bare Ru(0001) surface relative to amorphous HfO2 with 6.7 OH nm⁻², initial uptake of (ethylcyclopentadienyl)(pyrrolyl)ruthenium with no inhibitor, precursor at 10 Pa / transition-state theory on optB88-vdW//r²SCAN+rVV10 (no better than guessing on published processes) (remark: r2SCAN+rVV10 missed its lab check on sticking probabilities; first steps on ideal surfaces, not a film's selectivity; one patch of a glass that a learned potential made; the limits are for a further step that takes 1 s or no time; this approach missed its lab check on selectivity; uptake on HfO2 may be too high; uptake on Ru(0001) may be too high) / lower bound on the uptake rate on Ru(0001) relative to that on HfO2 at 250 °C, as log10: 0.0 / lower bound on the uptake rate on Ru(0001) relative to that on HfO2 at 350 °C, as log10: 0.0 / orders of magnitude by which uptake on Ru(0001) is faster than on HfO2 at 250 °C, upper limit: 4.4 / orders of magnitude by which uptake on Ru(0001) is faster than on HfO2 at 350 °C, upper limit: 4.1